GaNiS2 (I212121); r2SCAN; average phonon frequency: 223 1/cm; first-moment Debye temperature: 428 K; widest phononic band gap: 56 1/cm; zero-point vibrational energy: 41.5 meV atom⁻¹; specific heat c_v at 298 K: 0.462 J/g·K
indium titanate (In2TiO5) (Cmcm); r2SCAN; average frequency weighted by the In partial VDOS: 175 1/cm; average frequency weighted by the Ti partial VDOS: 305 1/cm; average frequency weighted by the O partial VDOS: 422 1/cm
Hf5Te4 (I4/m); r2SCAN; average frequency weighted by the Hf partial VDOS: 112 1/cm; average frequency weighted by the Te partial VDOS: 130 1/cm
MnO7TeV2 (P-1); r2SCAN+U; average frequency weighted by the Mn partial VDOS: 193 1/cm; average frequency weighted by the V partial VDOS: 352 1/cm; average frequency weighted by the Te partial VDOS: 179 1/cm; average frequency weighted by the O partial VDOS: 438 1/cm